Computed values

Task: estimate the HSE06+D3(BJ) result for a Se vacancy with added H near the interface of amorphous HfO2 on monolayer WSe2 (1.6 Å into the monolayer WSe2 from interface 1) (remark: one site in one model; the passivant doesn't stay bonded at the defect; its depth differs with its charge; not checked against measurements).
Answer: binding energy (positive if bound) relative to interstitial H 0.3 Å into the monolayer WSe2 (Fermi level at the VBM of monolayer WSe2) -0.42 eV